Computed values

Lu3ScN2O3 (Cm, no. 8) / r2SCAN / formation energy -2.85 eV atom⁻¹